Computed values

HSE06 hybrid DFT gives boron substituting for hafnium in monoclinic hafnia in P21/c (total magnetic moment 1 μB for q = 0 and 0 μB for q = -1) (remark: it has rearranged away from the named sites; such barriers missed their lab check, and real ones can be far lower) an Eb,n (classical, CC diagram, q = 0 before capture) of 1.49 eV.